When TiMo3B4 (titanium molybdenum boride) (Pmm2) (on the lattice of TiNb3B4) is calculated with HSEsol+SOC, the density of states N(E) averaged over approximately E_F ± 0.2 eV is 0.306 states/eV per atom. When Ge2P2Te5 (P-3m1) is calculated with r2SCAN+rVV10, the theoretical direct band gap is 0.290 eV. When LaNi3Cu2 (Cmmm) is calculated with r²SCAN, the enthalpy of formation is -0.22 eV atom⁻¹. Experimentally, LaNi3Cu2 (P6/mmm) has a formation enthalpy of -128.3 kJ/mol (298 K). We ran DD-RSH-CAM on BaCaTe2 (R3m) and found that its theoretical VBM–CBM gap is 2.70 eV.